Simulation summary

| Crystal | Symmetry | System | Functional | Mean distance to the nearest neighbour [Å] | Distance between the film's outermost nuclei [Å] | Shortest distance between two atoms [Å] |
|---|---|---|---|---|---|---|
| trigonal Y2CF2 | P-3m1 | (11-20) slab, 5.4 Å thick | HSE06 | 2.296 | 3.802 | 2.203 |
| tetragonal AuSn5P4 | I4/mmm | (100) slab, 7.8 Å thick | PBEsol | 2.656 | 6.281 | 2.622 |